DFT results

Q: What does r²SCAN give for ramsdellite titania (under biaxial strain of -1% in the (100) plane)?
A: The total energy per atom referenced to zero strain is 1.818 meV atom⁻¹ and the mean biaxial stress (tension positive) is -2.590 GPa.

Task: estimate the BEEF-vdW result for orthorhombic In2SnSe [Amm2] (remark: doubtful: it includes the strain energy of another functional's geometry).
Answer: heat of formation -0.15 eV/atom

Task: estimate the WC result for hexagonal SrNiPdSi [P6_3mc].
Answer: heat of formation -0.61 eV/atom

Q: What does r²SCAN give for orthorhombic silver thioarsenate [Pmn2_1] (strained +4.5% in shear between [100] and [010]) (remark: doubtful: the cell may not be fully relaxed)?
A: The calculated E_gap is 0.85 eV.

Q: What does DD-r²SCANH give for rhombohedral KIrTe2 [R-3m]?
A: The calculated smallest direct gap is 1.678 eV.

Q: What does N12-SX give for trigonal Al3B5Sb5As3 [P3m1]?
A: The DOS near EF (about ±0.4 eV) is 0.100 states/eV per atom.

Q: What does r²SCAN give for rhombohedral CdMn2GeO6 [R3]?
A: The calculated density is 6.022 g/cm3, the mean nearest-neighbour distance is 1.934 Å, the a is 5.068 Å, the cell parameter along the c axis is 14.54 Å and the Cd-site bond length averaged over the 6 nearest neighbours is 2.319 Å.

Q: What does HSEsol give for orthorhombic Nb15Co [Cmmm]?
A: The calculated E_gap is 0.00 eV.

Q: What does HSE06 give for hexagonal MgHfTe2 [P6_3/mmc]?
A: The DOS near EF (about ±0.2 eV) is 0.040 states/eV per atom.

Task: estimate the PBEsol result for NbRu5PtAl5 [I-4m2].
Answer: K0 228 GPa

Task: estimate the SevenNet-l3i5 (machine-learned potential) result for orthorhombic HfTiNi [Pnma].
Answer: K0 144 GPa

Task: estimate the optB86b-vdW result for Hf4CN [I41md].
Answer: calculated E_gap 0.00 eV